With r²SCAN, we obtain for neutral hydrogen at an interstitial site in AuZn in P213 (32-atom supercell) a largest displacement of a host atom of 0.100 Å. With r²SCAN, we obtain for a neutral Pt interstitial in SrLaPt2P2 in P63/mmc (48-atom cell) a largest displacement of a host atom of 0.334 Å. Calculations on neutral hydrogen at an interstitial site in ZnGa5O8 in I-4m2 (28-atom supercell) with r²SCAN yield a largest displacement of a host atom of 0.196 Å. Calculations on the neutral cadmium self-interstitial in CdSn2S3 in Imm2 (30-atom supercell) with r2SCAN+rVV10 yield a largest displacement of a host atom of 1.665 Å. With r²SCAN, we obtain for a neutral germanium vacancy (site 3 of 8) in ordered Sn0.2Ge0.8 in Cm (30-atom supercell) a largest displacement of a host atom of 2.146 Å. Calculations on neutral hydrogen at an interstitial site in Ta2W4Mo in R-3m (28-atom supercell) with r²SCAN yield a largest displacement of a host atom of 0.063 Å. With GGA-PBEsol, we obtain for the neutral potassium self-interstitial in K2MnSe2 in Ibam (30-atom supercell) (remark: not the ground state) a largest displacement of a host atom of 0.539 Å. With GGA-PBEsol, we obtain for the neutral phosphorus self-interstitial in MgV2P2O10 in C2/m (30-atom supercell) a largest displacement of a host atom of 0.727 Å. With rVV10, we obtain for neutral hydrogen at an interstitial site in VMo2NbSe8 in P-6m2 (36-atom supercell) a largest displacement of a host atom of 0.086 Å. With r2SCAN+D3(BJ), we obtain for neutral fluorine at an interstitial site in Sn2GeS2Se4 in P3m1 (36-atom supercell) a largest displacement of a host atom of 1.362 Å. Calculations on the neutral fluorine self-interstitial in sodium hexafluorobismuthate (NaBiF6) in R-3 (32-atom supercell) with r²SCAN yield a largest displacement of a host atom of 0.962 Å. Calculations on neutral oxygen at an interstitial site in HgSb2 in P-3m1 (27-atom supercell) with r²SCAN yield a largest displacement of a host atom of 0.919 Å. Calculations on the neutral iridium self-interstitial in La2Ir4GeSi3 in P-4m2 (30-atom supercell) with r²SCAN yield a largest displacement of a host atom of 0.949 Å. Calculations on neutral boron at an interstitial site in IrAu2Zn5 in C2/m (32-atom supercell) with r²SCAN yield a largest displacement of a host atom of 0.366 Å. With r²SCAN, we obtain for a neutral nitrogen vacancy (next to 1 B) in Ga2BN3 in Imm2 (30-atom supercell) a largest displacement of a host atom of 0.448 Å. With r²SCAN, we obtain for a neutral arsenic vacancy (site 1 of 5) in InGa2B2As5 in Cm (30-atom supercell) a largest displacement of a host atom of 0.436 Å. Calculations on neutral oxygen at an interstitial site in Hf2Rh6C in Fm-3m (36-atom supercell) with r²SCAN yield a largest displacement of a host atom of 0.179 Å. Calculations on the neutral boron self-interstitial in chromium diboride (CrB2) in P63/mmc (48-atom supercell) with r²SCAN yield a largest displacement of a host atom of 0.081 Å. Calculations on a neutral Fr interstitial in Fr2HCl in R-3m (28-atom cell) with r²SCAN yield a largest displacement of a host atom of 0.779 Å. Calculations on neutral oxygen at an interstitial site in hafnium ditelluride (HfTe2) in P63mc (24-atom supercell) with r2SCAN+D3(BJ) yield a largest displacement of a host atom of 1.034 Å. With r²SCAN, we obtain for a neutral Li interstitial in Cu2MnGeSe4 in I-42m (32-atom cell) a largest displacement of a host atom of 0.097 Å. Calculations on a neutral F interstitial in RaWF6 in R-3m (24-atom cell) with r²SCAN yield a largest displacement of a host atom of 0.749 Å. With r²SCAN, we obtain for a neutral H interstitial in Ba2Mg2Sb3 in P-1 (28-atom cell) a largest displacement of a host atom of 0.229 Å. With r²SCAN, we obtain for the neutral rubidium self-interstitial in Rb2MnSe2 in Ibam (30-atom supercell) (remark: not the ground state) a largest displacement of a host atom of 0.568 Å. Calculations on neutral lithium at an interstitial site in Y6UO12 in R-3 (38-atom supercell) with GGA-PBEsol yield a largest displacement of a host atom of 0.146 Å. With r²SCAN, we obtain for a neutral C interstitial in MgLaPt in P31m (27-atom cell) a largest displacement of a host atom of 0.189 Å. Calculations on neutral boron at an interstitial site in Ta2CN in P-6m2 (32-atom supercell) with r²SCAN yield a largest displacement of a host atom of 0.077 Å. Calculations on a neutral N interstitial in YHf5N6 in C2/m (36-atom cell) with r²SCAN yield a largest displacement of a host atom of 0.355 Å. With r²SCAN, we obtain for a neutral C-on-Si antisite (site 3 of 7) in Si13C in Imm2 (28-atom cell) a largest displacement of a host atom of 0.337 Å. With r²SCAN, we obtain for a neutral Nb vacancy (site 4 of 4) in Nb7Mo in P4/mmm (32-atom cell) a largest displacement of a host atom of 0.071 Å. With r²SCAN, we obtain for the neutral rhodium self-interstitial in RhIn5 in I4/mcm (24-atom supercell) a largest displacement of a host atom of 0.148 Å. Calculations on neutral hydrogen at an interstitial site in TiMnPd14 in P4/mmm (32-atom supercell) with r²SCAN yield a largest displacement of a host atom of 0.046 Å.